{"formula": "alpha-quartz SiO2", "sg": "P3221", "case": "Ir on Si's site, charge -3, spin 1, about C1 symmetry, nucleus: O with 1 Si at 1.69 Å and 1 Ir at 1.91 Å, part of the defect, 1.91 Å from the atom with the most spin", "xc": "r2SCAN on HSE06 geometries", "remark": "the ground state is unsure; in a test radical the isotropic part was over 25% off the all-electron value", "¹⁷O Fermi contact term [MHz]": -16.0, "uniaxial hyperfine constant b of the oxygen-17 nucleus (A∥ = a + 2b) [MHz]": -15.3}
{"formula": "monoclinic hafnium oxide", "case": "point defect Mn_Hf, charge -1, spin 2, about C1 symmetry, nucleus: O with 2 Hf at 1.99 to 2.06 Å and 1 Mn at 2.15 Å, 2.15 Å from the atom with the most spin", "xc": "r2SCAN on HSE06 geometries", "remark": "in a test radical the isotropic part was over 25% off the all-electron value", "¹⁷O Fermi contact term [MHz]": -15.5, "uniaxial hyperfine constant b of the oxygen-17 nucleus (A∥ = a + 2b) [MHz]": -2.07}